DFT results

| Crystal | Case | Theory | Remark | Result |
|---|---|---|---|---|
| N on O's site in amorphous InGaZnO4 of low density (5.53 g/cm³) | charge -1, as a nitride ion, with N bonded to In at 2.10 Å, In at 2.13 Å, In at 2.15 Å, In at 2.22 Å | r2SCAN | a learned potential made the glass | highest harmonic vibrational frequency of the defect atoms (host fixed) 636 1/cm; q_Bader of that N -1.52 e |
| Cl on O's site in amorphous In-Ga oxide (In:Ga = 1:1) | charge +1, as a chloride ion, with Cl bonded to Ga at 2.46 Å, In at 2.50 Å, In at 2.93 Å | r2SCAN | a learned potential made the glass | highest harmonic vibrational frequency of the defect atoms (host fixed) 317 1/cm; q_Bader of that Cl -0.69 e |